Computed values

crystal & symmetry & measured & functional & lattice constant a [Å] & length of lattice vector c [Å] & ρ [g/cc] & average nearest-neighbor distance ⟨d$_{NN}$⟩ [Å] & shortest interatomic distance involving Si [Å] \\
\hline
19H-SiC & P3m1 & a = 3.08, c = 47.85 Å (19H); SiC (phase not stated): density 3.17 g/cm³ (293 K) & DFT-r2SCAN & 3.077 & 47.84 & 3.225 & 1.884 & 1.883 \\